First-principles data

r2SCAN+rVV10 predicts that the band of the antisymmetric deformation of CH3 bonded to Si (6 modes per cell) at the reacting site after the step Hf-O-H* + SiMe3(NMe2) → Hf-O-SiMe3* + HNMe2 (earlier: HfCl4 binds at O-H and loses Cl as HCl, then H2O replaces the grafted group's Cl with OH, releasing HCl (three times)) on α-cristobalite SiO2(101) surface with 4.9 single silanol groups per nm² (computational cell 1.6 nm² in area) (remark: such values missed their lab check in r2SCAN+rVV10; the product may have lower forms) has an intensity-weighted band center in the harmonic approximation of 1448 cm⁻¹ and a harmonic frequency of the deuterated isotopologue (D replacing H) of 1044 cm⁻¹.